DFT results

With r2SCAN+rVV10, we obtain for NaTi2O4(OH) in bilayer form (remark: this method failed a lab check: normal stiffness) a layer-breathing force constant per unit area (K_z) of 104.0 GPa/nm.
Calculations on Ni3OPt (space group Pm-3m, no. 221) with r2SCAN + spin-orbit coupling yield an orbital moment of Ni for c-axis magnetisation of 0.024 μB and an orbital magnetic moment of nickel with spins along the a axis of 0.031 μB.
With r2SCAN + spin-orbit coupling, we obtain for GaRuV2 (space group Immm, no. 71) a magnetocrystalline anisotropy constant of 0.42 MJ/m³ and an anisotropy energy E_ani of 0.071 meV per magnetic atom.
Calculations on AsLiO3 (space group C2/c, no. 15) (evaluated at temperature T = 300 K) with r²SCAN yield a median group velocity of heat-carrying phonons along the direction of lowest thermal conductivity of 2.0 km/s and a τ_median of heat carriers along the axis of smallest κ of 4.2 ps.
Calculations on electrons in the conduction band of CaSr2Te3 (space group P-3m1, no. 164) with HSE06 + spin-orbit coupling yield a S (900 K, doping 1e+18 cm⁻³) of -620 μV/K, a S (900 K, doping 1e+19 cm⁻³) of -423 μV/K, a S (900 K, doping 1e+20 cm⁻³) of -231 μV/K and a S (900 K, doping 1e+21 cm⁻³) of -80 μV/K.
Calculations on interstitial Ba in Ba5Pt2O9 (space group P321) with r2SCAN with HSE06 band edges (remark: further charges may be stable) yield a (+2/0) charge transition level above the VBM of 1.89 eV and a (+2/0) charge transition level below the CBM of 1.78 eV.
Calculations on Hg3TiO2F6 (space group R-3m) with r2SCAN+rVV10 yield a V_zz(Hg) of -47.9 ×10²¹ V/m², a η_Q(Hg) of 0.08, an absolute value of the nuclear quadrupole coupling constant of mercury of 449 MHz and a highest NQR transition frequency for Hg of 225 MHz.
Calculations on CsHgI5Sr (space group C2/c, no. 15) with r2SCAN+rVV10 yield a V_zz(Hg) of -9.06 ×10²¹ V/m², a η_Q(Hg) of 0.24, an absolute value of the nuclear quadrupole coupling constant of mercury of 84.8 MHz and a highest NQR transition frequency for Hg of 42.8 MHz.
With HSE, we obtain for the chromium interstitial (Cr_i) in galena (PbS) (remark: further charges may be stable) a zero-phonon line energy E_ZPL for capture of an electron by the defect with charge +2 of 0.44 eV, a lattice relaxation energy for electron capture by the +2 charge state of 0.42 eV, a mean energy of the phonons coupled to electron capture by a center of charge +2 of 21 meV, a S (Huang–Rhys, lower bound) for e⁻ capture at q = +2 of 19.8 and a classical barrier height E_b for radiationless electron capture at defect charge +2 of 0.00 eV.
Calculations on Fe2K3O4 (space group Fdd2, no. 43) with r2SCAN+U yield a √⟨u_a²⟩ of K at 298 K of 0.147 angstrom, a √⟨u_b²⟩ of K at 298 K of 0.124 angstrom, a square root of the c-axis mean-square displacement (MSD) of K at 298 K of 0.116 angstrom, a √⟨u_a²⟩ of Fe at 298 K of 0.081 angstrom, a √⟨u_b²⟩ of Fe at 298 K of 0.085 angstrom and a square root of the c-axis mean-square displacement (MSD) of Fe at 298 K of 0.087 angstrom.
With r²SCAN, we obtain for MgNiPt2 (space group I4/mmm, no. 139) a V_zz(Pt) of 17.0 ×10²¹ V/m² and a η_Q(Pt) of 0.00.
With r2SCAN + spin-orbit coupling, we obtain for Fe8ScTa3 (space group R3m, no. 160) a magnetocrystalline anisotropy constant of -2.90 MJ/m³ and an anisotropy energy E_ani of -0.37 meV per magnetic atom.
Calculations on anhydrite (CaO4S) (space group Cmcm, no. 63) (evaluated at temperature T = 300 K) with r²SCAN yield a κ_L,a of 5.8 W/(m K), a κ_ph ∥ b of 6.7 W/(m K) and a phonon thermal conductivity parallel to c of 6.1 W/(m K). As measured, it has a thermal conductivity of 4.757 W/(m K) (CaO4S II (anhydrite)) and a thermal conductivity of 4.76 W/(m K) (anhydrite, polycrystal, 298 K, mineral aggregate, average over orientations).
Calculations on AuMg2Ni2Zn5 (space group P4/mbm, no. 127) with r²SCAN yield a V_zz(Ni) of 0.85 ×10²¹ V/m².
Calculations on CoIr (space group Pmma, no. 51) with r²SCAN yield a V_zz(Ir) of -8.45 ×10²¹ V/m² and a η_Q(Ir) of 0.53.
Calculations on the Mössbauer signal from 197Au nuclei in AmAuCsSe3 (space group Cmcm, no. 63) with r2SCAN+rVV10 yield an Au quadrupole splitting of -1.12 mm/s, a V_zz(Au) of -10.6 ×10²¹ V/m² and a η_Q(Au) of 0.03.